DFT results

B-type yttrium sesquioxide
functional: r²SCAN+SOC
r2SCAN-calculated gap including spin-orbit effects: 4.58 eV
experiment: Y2O3 (Ia-3): band gap = 5.6 eV (approximate)

As2SrZn2 (P-3m1)
functional: GW (G0W0 from r²SCAN)
calculated minimum vertical gap between the valence and conduction bands: 1.25 eV
spectral weight of the quasiparticle peak at the VBM: 0.77
QP renormalization factor Z_CBM: 0.79
calculated band-gap energy (incl. SOC): 1.16 eV
calculated direct band gap with SOC: 1.16 eV

Au5Y6Zn (Cmmm)
functional: r2SCAN meta-GGA
L*: 71
CIE 1976 a* coordinate: 1
colour coordinate b*: 6
C* value in CIELAB color space: 6

La6NiAg2 (P21/c)
functional: r2SCAN meta-GGA
net magnetization: 0.1 μ_B/atom

TiNi6Pd (P4/mmm)
functional: r2SCAN meta-GGA
L*: 85
CIE 1976 a* coordinate: 0.00
colour coordinate b*: 1
C* value in CIELAB color space: 1

GaIr (C2/m)
functional: r2SCAN meta-GGA
density of states at the Fermi level with spin-orbit coupling: 0.23 per eV per atom

Ag3Sb3O6(PO4)2 (P21/c)
functional: r2SCAN meta-GGA
elastic modulus c11: 238 GPa
elastic modulus c12: 33.6 GPa
elastic modulus c13: 71.1 GPa
elastic modulus c22: 220 GPa
elastic modulus c23: 88.8 GPa
elastic modulus c33: 213 GPa

Br7ClTl3 (Cm)
functional: r²SCAN+rVV10
mean Bader effective charge QB of Tl: 1.08 e
mean Bader effective charge QB of Br: -0.38 e
mean Bader effective charge QB of Cl: -0.54 e

NiSn2 (Fm-3m)
functional: r2SCAN meta-GGA
electronic DOS at the Fermi energy: 0.37 per eV per atom

Hf3N6ScY2 (C2/m)
functional: r2SCAN meta-GGA
elastic modulus c44: 190 GPa
elastic modulus c55: 160 GPa
elastic modulus c66: 158 GPa
elastic modulus c15: 11.1 GPa
elastic modulus c25: -7.2 GPa
elastic modulus c35: -6.8 GPa

F6HgKRb (P3m1)
functional: r2SCAN meta-GGA
hole effective mass in the ab plane: 4.5 m_e

NiSc3Te2Zr3 (P-62m)
functional: r2SCAN meta-GGA
B0: 101 GPa